When triclinic silver(II) trifluoromethanesulfonate (P-1) is calculated with HSE03, the mean density of states in a window of roughly ±0.4 eV centred on E_F is 0.108 states/eV per atom. We ran DFT (LDA) on tetragonal IrIn2O6 (P42/mnm) (remark: doubtful: it includes the strain energy of another functional's geometry) and found that its E_f is -1.47 eV per atom.